Simulation summary

Task: estimate the RPBE result for a Co adatom on C-covered Co(0001) (θ = 0.25 ML) (remark: the added element's arrangement is assumed).
Answer: minimum adatom–C distance at the TS of the lowest-barrier hop 1.86 angstrom, elevation above the unadsorbed surface's outermost atom at the activated state of the easiest hop 0.88 angstrom, Bader charge in the transition state (TS) of the easiest hop 0.41 e and magnitude of the Hirshfeld atomic spin population N↑ − N↓ of the adatom at the easiest hop's saddle point 1.67 Bohr magnetons

Q: What does scalar-relativistic r2SCAN give for an isolated pair of neutral H and Hf atoms (lowest electronic state found, relative to the separate atoms) (remark: not checked against measurements; lacks spin-orbit coupling, which matters here)?
A: The interaction energy at a separation of 0.45 Å is 171.4 eV, the interaction energy at a separation of 0.5 Å is 126.4 eV, the interaction energy at a separation of 0.6 Å is 71.26 eV, the interaction energy at a separation of 0.7 Å is 41.68 eV, the interaction energy at a separation of 0.8 Å is 24.99 eV and the interaction energy at a separation of 0.9 Å is 15.01 eV.

Q: What does ωB97M-V/SMD//B3LYP-D4 with 12 explicit outer waters and a learned potential's vibrations give for the aqueous conversion of [CeF5(H2O)2]⁻ (pentagonal bipyramidal, singlet) to [CeF5(H2O)3]⁻ (dodecahedral, singlet) (balanced by liquid water) (remark: not checked against measurements; unsure by about 10 kJ/mol)?
A: The standard free energy change ΔG° at 25 °C is 11.0 kJ/mol.

Q: What does r2SCAN + Boltzmann transport give for fcc Cu(100) with 7.8 × 10¹⁴ Ti atoms/cm², randomly deposited and annealed (averaged over 2 configurations, surface cell area 102 Å²) (remark: this method missed its lab check; the added atoms have clustered)?
A: The non-specularity 1 − p of electron scattering (0 if specular) is 1.012 and the dρ/d(1/t) per surface in the thick-film limit is 11.56 μΩ cm nm.